Simulation summary

[r2SCAN] amorphous InGaZnO4, In atom (bonded to 5 O; 3.97 Å from the defect) at interstitial H (charge +1; as a hydroxyl; nearest metals Ga at 2.3 Å, Ga at 2.4 Å, Zn at 2.6 Å, Zn at 2.6 Å and Ga at 2.9 Å) (remark: such values missed their lab check, which had only other elements; a learned potential made the glass): ¹¹⁵In NQCC (C_Q) = -235 MHz, asymmetry parameter η of the electric field gradient tensor = 0.67
[LAK on r2SCAN geometries] In2O3 in the amorphous phase, In atom (bonded to 5 O and 1 H; to 6 O without the defect; 1.92 Å from the defect) at an O vacancy holding one H (charge -1; as H on metal; the missing O was bonded to 3 In; nearest metals In at 1.8 Å, In at 1.9 Å, In at 2.2 Å, In at 3.5 Å and In at 3.5 Å) (remark: such values missed their lab check, which had only other elements; a learned potential made the glass; it may ionize in a larger cell; metals trap two of the electrons, and in HSE06 such forms are almost never as stable as charge +1): ¹¹⁵In NQCC (C_Q) = -145 MHz
[LAK on r2SCAN geometries] amorphous In-Ga-Zn-O (In:Ga:Zn = 1:4:1), In atom (bonded to 5 O at 2.09 to 2.25 Å), defect-free, quenched sample 1 (remark: such values missed their lab check, which had only other elements; a learned potential made the glass; the sign means little, as η is near 1): ¹¹⁵In NQCC (C_Q) = -241 MHz
[HSE06 on r2SCAN geometries] amorphous In-Ga-Zn-O (In:Ga:Zn = 5:1:6), In atom (bonded to 6 O at 2.06 to 2.33 Å), defect-free, quenched sample 1 (remark: such values missed their lab check, which had only other elements; a learned potential made the glass): ¹¹⁵In NQCC (C_Q) = -186 MHz
[HSE06 on r2SCAN geometries] amorphous In-Ga-Zn-O (In:Ga:Zn = 1:1:4), In atom (bonded to 5 O; 2.66 Å from the defect) at an O vacancy holding two H (charge +2; as one H on metal and a hydroxyl; the missing O was bonded to 1 In and 3 Zn; nearest metals Zn at 1.9 Å, Zn at 2.0 Å, Zn at 2.4 Å, In at 2.6 Å and Ga at 3.1 Å) (remark: such values missed their lab check, which had only other elements; a learned potential made the glass): ¹¹⁵In NQCC (C_Q) = 164 MHz
[r2SCAN] a-InGaO (In:Ga = 1:2), In atom (bonded to 6 O at 2.17 to 2.26 Å), defect-free, quenched sample 2 (remark: such values missed their lab check, which had only other elements; a learned potential made the glass): ¹¹⁵In NQCC (C_Q) = 138 MHz, asymmetry parameter η of the electric field gradient tensor = 0.13
[r2SCAN] amorphous In-Ga-Zn-O (In:Ga:Zn = 2:3:1), In atom (bonded to 5 O at 2.08 to 2.20 Å), defect-free, quenched sample 1 (remark: such values missed their lab check, which had only other elements; a learned potential made the glass): ¹¹⁵In NQCC (C_Q) = 155 MHz, asymmetry parameter η of the electric field gradient tensor = 0.71
[LAK on r2SCAN geometries] a-InZnO (In:Zn = 1:2), In atom (bonded to 6 O; 3.69 Å from the defect) at an O vacancy holding two H (charge +2; as one H on metal and a hydroxyl; the missing O was bonded to 2 In and 2 Zn; nearest metals Zn at 1.9 Å, In at 2.0 Å, In at 2.3 Å, Zn at 3.0 Å and Zn at 3.5 Å) (remark: such values missed their lab check, which had only other elements; a learned potential made the glass): ¹¹⁵In NQCC (C_Q) = 266 MHz
[r2SCAN] amorphous In-Ga-Zn oxide (In:Ga:Zn = 5:1:3), In atom (bonded to 6 O at 2.03 to 2.50 Å), defect-free, quenched sample 2 (remark: such values missed their lab check, which had only other elements; a learned potential made the glass): ¹¹⁵In NQCC (C_Q) = -336 MHz, asymmetry parameter η of the electric field gradient tensor = 0.67
[LAK on r2SCAN geometries] amorphous In-Ga-Zn oxide (In:Ga:Zn = 4:1:1), In atom (bonded to 4 O and 1 H; to 5 O without the defect; 1.94 Å from the defect) at an O vacancy holding two H (charge 0; as two H on metals; the missing O was bonded to 4 In; nearest metals In at 2.2 Å, In at 2.2 Å, In at 2.2 Å, In at 2.3 Å and In at 3.7 Å) (remark: such values missed their lab check, which had only other elements; a learned potential made the glass; includes a lasting rearrangement of the glass): ¹¹⁵In NQCC (C_Q) = 260 MHz
[LAK on r2SCAN geometries] amorphous In-Ga-Zn-O (In:Ga:Zn = 3:1:1), In atom (bonded to 5 O; to 6 O without the defect; 3.78 Å from the defect) at an O vacancy holding one H (charge +1; as H on metal; the missing O was bonded to 3 In and 1 Ga; nearest metals Ga at 1.7 Å, In at 2.3 Å, In at 2.6 Å, In at 2.7 Å and In at 3.3 Å) (remark: such values missed their lab check, which had only other elements; a learned potential made the glass): ¹¹⁵In NQCC (C_Q) = 222 MHz
[r2SCAN] a-InZnO (In:Zn = 5:1), In atom (bonded to 5 O; 2.51 Å from the defect) at interstitial H (charge +1; as a hydroxyl; nearest metals In at 2.4 Å, In at 2.5 Å, In at 2.6 Å, In at 2.8 Å and In at 3.3 Å) (remark: such values missed their lab check, which had only other elements; a learned potential made the glass): ¹¹⁵In NQCC (C_Q) = 137 MHz, asymmetry parameter η of the electric field gradient tensor = 0.82